Calculated properties

gas-phase activation of CH₃OH by Ir(Me-amd)(CO) to give the oxidative addition product IrH(Me-amd)(CH₃O)(CO), Me-amd: N,N'-dimethylacetamidinate
functional: ωB97X-D3(BJ)
r_O–H (broken bond, product geometry): 2.96 angstrom
Mayer bond order of the broken O-H bond in the product: 0.04
newly formed Ir–O bond distance in the product: 1.94 angstrom
Mayer bond order of the product's new iridium–oxygen bond: 0.81
newly formed Ir–H bond distance in the product: 1.54 angstrom
Mayer bond order of the product's new iridium–hydrogen bond: 0.95

the transition state of the gas-phase oxidative addition Rh(hfac)(CO) + CH3OH → RhH(CH3O)(hfac)(CO), singlet path; hfac: hexafluoroacetylacetonate
functional: ωB97X-D3(BJ)
O···H separation in the bond undergoing cleavage: 1.55 angstrom
MBO of the breaking O–H bond: 0.26
Rh···O separation in the nascent bond: 2.00 angstrom
Mayer bond index for the forming Rh-O bond: 0.66
Rh···H separation in the nascent bond: 1.53 angstrom
Mayer bond index for the forming Rh-H bond: 0.75